Simulation summary

| compound | system | method | remark | shift in the cell's dipole toward the vacuum after the step and purge of any gaseous product, referenced to the pre-step surface [e Å] |
|---|---|---|---|---|
| amorphous SiO<sub>2</sub> with a surface OH density of 4.1 nm⁻² | reaction (O)2SiHCl* + H2O → (O)2SiH(OH)* + HCl (co-reactant's ligand exchange; following O-H* + SiHCl3 → O-SiHCl2* + HCl and then O-H* + O-SiHCl2* → (O)2SiHCl* + HCl; the grafted Si is bonded to two O of the surface), cell area 1.45 nm² | r2SCAN+rVV10 | one patch of a glass that a learned potential made | 0.05 |